First-principles data

Compound	System	Theory	Remark	Result
amorphous InGaZnO4 of low density (5.53 g/cm³)	Ga atom (bonded to 4 O; 3.77 Å from the defect) at interstitial H (charge +1; as a hydroxyl; nearest metals In at 2.5 Å, Zn at 2.6 Å, Zn at 2.8 Å, Ga at 2.9 Å and Zn at 3.2 Å)	LAK on r2SCAN geometries	such values missed their lab check; a learned potential made the glass	C_Q (e²qQ/h) of ⁷¹Ga 22.4 MHz
amorphous Ga<sub>2</sub>O<sub>3</sub>	Ga atom (bonded to 4 O; 3.84 Å from the defect) at an O vacancy (charge +2; the missing O was bonded to 3 Ga; nearest metals Ga at 2.1 Å, Ga at 2.4 Å, Ga at 3.0 Å, Ga at 3.2 Å and Ga at 3.5 Å)	DFT (r2SCAN)	such values missed their lab check; a learned potential made the glass; the structure isn't a minimum in HSE06; includes a lasting rearrangement of the glass	C_Q (e²qQ/h) of ⁷¹Ga 33.2 MHz; quadrupolar asymmetry 0.21